Computed values

When Ga2SnTe (space group I-42d) is calculated with HSE06, the calculated smallest direct gap is 0.70 eV.

We ran HSE06 on AgGaO2 (space group Pna21) and found that its calculated smallest direct gap is 1.94 eV. Experiment gives it a band gap of 2.18 eV (β, cristobalite structure).